compound; space group; theory; result
tetragonal TiNbCu2Si4; #99; r²SCAN; "average QTAIM atomic volume of Ti 9.8 Å3; average QTAIM atomic volume of Nb 14.0 Å3; average QTAIM atomic volume of Cu 11.9 Å3; average QTAIM atomic volume of Si 15.7 Å3"
orthorhombic La3PtBi; #63; r2SCAN+rVV10; "average QTAIM atomic volume of La 26.5 Å3; average QTAIM atomic volume of Pt 34.5 Å3; average QTAIM atomic volume of Bi 43.5 Å3"
AgPd2(PO4)2; Fddd; r²SCAN; "average QTAIM atomic volume of Ag 15.3 Å3; average QTAIM atomic volume of Pd 16.5 Å3; average QTAIM atomic volume of P 2.8 Å3; average QTAIM atomic volume of O 12.5 Å3"
orthorhombic CaCuZn2; #63; r²SCAN; "average QTAIM atomic volume of Ca 14.5 Å3; average QTAIM atomic volume of Cu 17.8 Å3; average QTAIM atomic volume of Zn 20.7 Å3"
tetragonal BaCaLaBiO6; #134; r²SCAN; "average QTAIM atomic volume of Ba 23.6 Å3; average QTAIM atomic volume of Ca 10.9 Å3; average QTAIM atomic volume of La 19.4 Å3; average QTAIM atomic volume of Bi 12.1 Å3; average QTAIM atomic volume of O 14.6 Å3"
Cu6Zn8Al; R-3; r²SCAN; "average QTAIM atomic volume of Cu 14.4 Å3; average QTAIM atomic volume of Zn 14.6 Å3; average QTAIM atomic volume of Al 8.7 Å3"
monoclinic Ba12Rh5Ag; #12; r2SCAN+rVV10; "average QTAIM atomic volume of Ba 43.0 Å3; average QTAIM atomic volume of Rh 40.7 Å3; average QTAIM atomic volume of Ag 47.3 Å3"
UIrGa; P-62m; r²SCAN; "average QTAIM atomic volume of U 19.6 Å3; average QTAIM atomic volume of Ir 22.6 Å3; average QTAIM atomic volume of Ga 14.5 Å3"
monoclinic Hf5P6; #12; r²SCAN; "average QTAIM atomic volume of Hf 13.0 Å3; average QTAIM atomic volume of P 24.4 Å3"
triclinic Cd(H2PO3)2·H2O; #2; r2SCAN+rVV10; "average QTAIM atomic volume of Cd 14.6 Å3; average QTAIM atomic volume of H 4.0 Å3; average QTAIM atomic volume of P 3.8 Å3; average QTAIM atomic volume of O 16.5 Å3"
triclinic C28H22Cl2N2; #2; r2SCAN+rVV10; "average QTAIM atomic volume of C 10.5 Å3; average QTAIM atomic volume of H 5.6 Å3; average QTAIM atomic volume of N 13.4 Å3; average QTAIM atomic volume of Cl 37.2 Å3"
LaYPt4In2; P-6m2; r²SCAN; "average QTAIM atomic volume of La 20.6 Å3; average QTAIM atomic volume of Y 14.6 Å3; average QTAIM atomic volume of Pt 24.1 Å3; average QTAIM atomic volume of In 18.6 Å3"
monoclinic KPb2IO6; #14; r²SCAN; "average QTAIM atomic volume of K 18.4 Å3; average QTAIM atomic volume of Pb 23.5 Å3; average QTAIM atomic volume of I 8.5 Å3; average QTAIM atomic volume of O 14.7 Å3"
trigonal calcium digermanide (CaGe2); #164; r²SCAN; "average QTAIM atomic volume of Ca 14.8 Å3; average QTAIM atomic volume of Ge 28.1 Å3"
monoclinic LaPI; #12; r2SCAN+rVV10; "average QTAIM atomic volume of La 23.2 Å3; average QTAIM atomic volume of P 29.3 Å3; average QTAIM atomic volume of I 52.6 Å3"
monoclinic strontium magnesium tungstate (Sr2MgWO6); #12; r²SCAN; "average QTAIM atomic volume of Sr 15.8 Å3; average QTAIM atomic volume of Mg 4.5 Å3; average QTAIM atomic volume of W 8.3 Å3; average QTAIM atomic volume of O 13.2 Å3"